Computed values

With HSE06, we obtain for SrCu2O4 (space group I41/a) a computed electronic band gap of 2.3 eV.